Computed values

formula & space group & case & functional & work function [eV] \\
\hline
Ag$_8$Ge(100) slab & I4/mmm & 8.6 Å film & r²SCAN & 4.22 \\